Calculations on ZrMoCN (P3̄m1) ((0001) in-plane biaxial strain of +1.5%) with DFT-PBEsol yield an atomic volume of 11.5 Å3/atom.

Calculations on In₂HfTiSi₂ (P3̄m1) with SevenNet-0 (machine-learned potential) yield an atomic volume of 18.8 Å3/atom.